Computed values

formula	space group	theory	ΔH$_f$ [eV/atom]
LiCaPtSb	F-43m	DFT-PBE	-0.55
Ca2Ir2Si	C2/c	DFT-r2SCAN	-0.81
Ta4C3N	Pm-3m	DFT-r2SCAN	-0.77
CeAcSc$_2$O$_6$	Pmc2$_1$	r²SCAN+U	-3.90